When a Sb_In center (6-fold site) in In3Se4 (R-3m, no. 166) (site fraction 1/12) is calculated with r²SCAN+rVV10, the energy of substitution is 1.39 eV.